crystal	symmetry	functional	result
LiCd3	I4/mmm, #139	GGA-PBEsol	E_form -0.2 eV atom⁻¹
SrBi2Sb	P4/mmm, #123	GGA-PBEsol	density ρ 8.69 g/cm^3; DOS(EF) 0.46 per eV per atom